Computed values

Within DFT-HSE06, a mercury-for-copper substitution in SrYCuSeTe₂ [Cmcm, No. 63] (1 in 6) (remark: doubtful: it includes the strain energy of another functional's geometry) is found to have a substitution energy of 1.8 eV.